step in which adsorbed CHCC and adsorbed O react to give adsorbed CCC and adsorbed OH on Mo(111) | RPBE//rev-vdW-DF2 | E$_{a}$ relative to separately adsorbed reactants: 1.34 eV
step in which adsorbed CH$_{3}$N(CH)CH$_{3}$ and adsorbed O react to give adsorbed CH$_{3}$N(C)CH$_{3}$ and adsorbed OH on Ru(0001) | rev-vdW-DF2 (remark: this method missed its lab check) | E$_{a}$ relative to separately adsorbed reactants: 1.25 eV
reaction TiCl4* + Si* → TiCl3* + SiCl* on Si/Ti-terminated C54-TiSi2(131) (axes a < b < c) | optB88-vdW//rev-vdW-DF2 (remark: the same calculation in rev-vdW-DF2 missed its lab check; the barrier may be too low, as DFT didn't follow the whole path) | E$_{a}$ relative to separately adsorbed reactants: 0.89 eV
step in which adsorbed Ir(CH$_{2}$CHCH$_{2}$)$_{2}$ and adsorbed O react to give adsorbed Ir(CH$_{2}$CHCH$_{2}$)(CH$_{2}$CCH$_{2}$) and adsorbed OH on Ir(211) | optB88-vdW//rev-vdW-DF2 (remark: the same calculation in rev-vdW-DF2 missed its lab check) | E$_{a}$ relative to separately adsorbed reactants: 1.72 eV
ligand-elimination step Rh(CH$_{2}$CHCHCH$_{2}$)* + O* → Rh* + CH$_{2}$CHCHCH$_{2}$O* on Rh(111) | rev-vdW-DF2 (remark: this method missed its lab check; the saddle is only one stage's, and another may be higher; DFT didn't follow the whole path) | E$_{a}$ relative to separately adsorbed reactants: 1.53 eV
reaction MoCl$_{5}$* + SiI$_{3}$* → MoCl$_{4}$* + SiClI$_{3}$* on the Si-terminated tetragonal MoSi$_{2}$(112) surface | optB88-vdW//rev-vdW-DF2 (remark: the same calculation in rev-vdW-DF2 missed its lab check; close to its periodic image, so may depend on the cell's size; a much lower path may exist; only an estimate, as no saddle converged; further bonds break past the saddle) | E$_{a}$ relative to separately adsorbed reactants: 1.20 eV
the reaction Zn(C2H5)* + WCl5* → Zn(C2H5)Cl* + WCl4* on W(110) | rev-vdW-DF2 (remark: this method missed its lab check; close to its periodic image, so may depend on the cell's size; only an estimate, as no saddle converged; a reactant or product has no intact minimum) | E$_{a}$ relative to separately adsorbed reactants: 0.70 eV
the reaction Ta(CH3)3Cl2* + Al(CH3)3* → Al(CH3)3Cl* + Ta(CH3)3Cl* on Al-terminated Al3Ta(110) | r2SCAN+rVV10//rev-vdW-DF2 (remark: the same calculation in rev-vdW-DF2 missed its lab check; an adsorbed state has a lower form, perhaps behind a barrier; DFT didn't follow the whole path) | E$_{a}$ relative to separately adsorbed reactants: 0.38 eV
reaction hfac* + O* → CF3C(O)CC(CF3)O* + OH* on Cu(111), hfac: hexafluoroacetylacetonate | RPBE//rev-vdW-DF2 | E$_{a}$ relative to separately adsorbed reactants: 0.87 eV